Computed values

[r2SCAN meta-GGA] ε-Ti2N (space group P4_2/mnm), biaxially strained by +1.2% in the (110) plane: DOS within ~0.2 eV of E_F = 0.467 states/eV per atom, strain energy per atom = 5.048 meV/atom, ⟨σ_∥⟩ (tension positive) = 5.571 GPa
[r2SCAN-L] GeS2 (space group P6_3/mmc): DOS within ~0.2 eV of E_F = 0.409 states/eV per atom
[r2SCAN meta-GGA] InB3P4 (space group Cm): DOS within ~0.2 eV of E_F = 0.193 states/eV per atom
[DFT (PBEsol)] intermetallic LaAuGa (space group P6_3/mmc): DOS within ~0.2 eV of E_F = 0.724 states/eV per atom, G_Hill = 37.21 GPa, E_VRH = 96.66 GPa, ν_VRH = 0.299, longitudinal sound velocity v_l (polycrystalline) = 3.626 km s⁻¹, polycrystalline transverse sound velocity = 1.942 km s⁻¹
[optB88-vdW] CdO (cadmium oxide) (space group Fm-3m), biaxially strained by -1.6% in the (001) plane: DOS within ~0.2 eV of E_F = 0.149 states/eV per atom
[rev-vdW-DF2] Ti2V2C3 (titanium vanadium carbide) (space group R3m), biaxially strained by -1% in the (0001) plane: DOS within ~0.2 eV of E_F = 0.490 states/eV per atom
[vdW-DF2] intermetallic Ta3Zr2Fe2 (space group C2/m): DOS within ~0.2 eV of E_F = 0.902 states/eV per atom
[mBEEF] intermetallic Co8Ag (space group I4/mmm): DOS within ~0.2 eV of E_F = 0.759 states/eV per atom, degree of spin polarisation around E_F = -65.81 %, largest atomic spin magnetic moment = 1.828 μB
[rev-vdW-DF2] Cr2RhPt (space group Cmmm) (remark: not the ground state; doubtful): DOS within ~0.2 eV of E_F = 1.242 states/eV per atom, average v_F = 2.894 10⁵ m/s
[HSE06 hybrid DFT] TaSi3C4 (space group Amm2), under 6 GPa pressure: DOS within ~0.2 eV of E_F = 0.182 states/eV per atom
[r2SCAN meta-GGA] intermetallic ErNiGa5 (space group P4/mmm): DOS within ~0.2 eV of E_F = 0.819 states/eV per atom, degree of spin polarisation around E_F = -62.65 %, largest atomic spin magnetic moment = 2.640 μB
[TM] intermetallic Co4PdCu (space group P-6): DOS within ~0.2 eV of E_F = 0.840 states/eV per atom, degree of spin polarisation around E_F = -66.65 %, largest atomic spin magnetic moment = 1.821 μB
[MN15-L] Ti3W (space group Immm): DOS within ~0.2 eV of E_F = 1.206 states/eV per atom, average v_F = 2.785 10⁵ m/s
[DFT (PBEsol)] intermetallic Ir2ZnGa (space group Fm-3m): DOS within ~0.2 eV of E_F = 0.246 states/eV per atom, average v_F = 9.556 10⁵ m/s, G_Hill = 108.2 GPa, E_VRH = 283.8 GPa, second-order elastic constant C11 = 367.7 GPa, second-order elastic constant C12 = 191.6 GPa
[DFT (PBEsol)] Mn3AsCl2Br (space group Pm), biaxially strained by -0.5% in the (010) plane: DOS within ~0.2 eV of E_F = 0.661 states/eV per atom, degree of spin polarisation around E_F = -88.38 %, largest atomic spin magnetic moment = 4.301 μB
[DFT (PBEsol)] intermetallic Ni4AgCuAl2 (space group R-3m): DOS within ~0.2 eV of E_F = 0.562 states/eV per atom
[DFT (PBEsol)] intermetallic Hf3Ru4Al (space group R-3m): DOS within ~0.2 eV of E_F = 0.400 states/eV per atom, G_Hill = 101.7 GPa, E_VRH = 263.8 GPa, second-order elastic constant C11 = 344.8 GPa, second-order elastic constant C12 = 140.8 GPa, second-order elastic constant C13 = 157.7 GPa
[TM] Cs2KVI6 (cesium potassium vanadium iodide) (space group Fm-3m) (remark: doubtful: the average over energy may be far from the value at the Fermi level itself, and can even change the other way): DOS within ~0.2 eV of E_F = 0.749 states/eV per atom
[r2SCAN meta-GGA] intermetallic Nb7Co (space group Im-3m): DOS within ~0.2 eV of E_F = 1.005 states/eV per atom, degree of spin polarisation around E_F = 5.02 %, largest atomic spin magnetic moment = 1.493 μB
[OFR2] intermetallic Ti2MoCu (space group Fm-3m): DOS within ~0.2 eV of E_F = 0.787 states/eV per atom, average v_F = 3.625 10⁵ m/s
[DFT (PBEsol)] intermetallic Y3Ni2MnAl3 (space group P-62m), biaxially strained by -2.25% in the (0001) plane: DOS within ~0.2 eV of E_F = 0.719 states/eV per atom, degree of spin polarisation around E_F = 7.65 %, largest atomic spin magnetic moment = 2.595 μB, strain energy per atom = 5.302 meV/atom, ⟨σ_∥⟩ (tension positive) = -1.880 GPa
[PBEsol+SOC] intermetallic RhCo3Ag3Pt (space group P-4m2): DOS within ~0.2 eV of E_F = 1.139 states/eV per atom, largest atomic spin magnetic moment = 1.917 μB, maximum absolute local orbital moment = 0.106 μB
[HSE06 hybrid DFT] CuTi4Al5 (space group P4/mmm), +1.5% shear strain between [001] and [110]: DOS within ~0.2 eV of E_F = 0.484 states/eV per atom, strain energy per atom = 1.325 meV/atom, shearing stress = 1.834 GPa
[EV93] intermetallic RhCo5Ir3 (space group Imm2): DOS within ~0.2 eV of E_F = 1.558 states/eV per atom, degree of spin polarisation around E_F = -0.60 %, largest atomic spin magnetic moment = 1.473 μB
[GAM] Ni4Si (space group P4/nmm): DOS within ~0.2 eV of E_F = 1.114 states/eV per atom, degree of spin polarisation around E_F = -55.55 %, largest atomic spin magnetic moment = 0.419 μB
[vdW-DF-C09] intermetallic HfIr5Sn4 (space group P4/mmm) (remark: doubtful): DOS within ~0.2 eV of E_F = 0.631 states/eV per atom
[DFT (PBEsol)] Pt5Ge2Si3 (space group P2/m), at 4.5 GPa: DOS within ~0.2 eV of E_F = 0.371 states/eV per atom
[r2SCAN meta-GGA] intermetallic Fe3Pt (space group P2/m): DOS within ~0.2 eV of E_F = 0.583 states/eV per atom, average v_F = 4.477 10⁵ m/s, degree of spin polarisation around E_F = -54.87 %, largest atomic spin magnetic moment = 2.978 μB; vs measured: Fe3Pt (ordered fcc, Pm-3m): ordered moment = 2.7 μB (for Fe)
[DFT (PBEsol)] Sr2Pd4As3 (strontium palladium arsenide) (space group I-4m2), biaxially strained by +1% in the (001) plane: DOS within ~0.2 eV of E_F = 0.418 states/eV per atom, strain energy per atom = 1.414 meV/atom, ⟨σ_∥⟩ (tension positive) = 1.345 GPa
[DFT (PBEsol)] GeSi7C2 (space group R3m): DOS within ~0.2 eV of E_F = 0.110 states/eV per atom
[MS0] intermetallic Mo3Al4 (space group I4/mmm): DOS within ~0.2 eV of E_F = 0.631 states/eV per atom
[HSE06+D3(BJ)] 1T-TiTe2 (space group P-3m1), -0.5% uniaxial strain parallel to [11-20]: DOS within ~0.2 eV of E_F = 0.311 states/eV per atom, average v_F = 5.623 10⁵ m/s, strain energy per atom = 0.149 meV/atom, applied uniaxial stress (σ > 0 for tension) = -0.396 GPa